DFT results

[r²SCAN] Pb₂NbSnO₆ (space group P4mm, tetragonal): heat of formation = -1.9 eV atom⁻¹